Simulation summary

Within PBE0-D3(BJ)//ωB97X-D3(BJ), dissociative electron ionisation of an isolated Pb(OH)4 molecule into Pb(OH)3⁺, neutral OH and 2 outgoing electrons (remark: not checked against measurements) is found to have a thermochemical onset at 0 K of 11.05 eV.

the gas-phase EI fragmentation pathway Si(CF3)F + e⁻ → Si(CF3) + F⁺ + 2e⁻ was studied in PBE0-D3(BJ)//ωB97X-D3(BJ) (remark: not checked against measurements), where its thermochemical onset at 0 K equals 23.47 eV.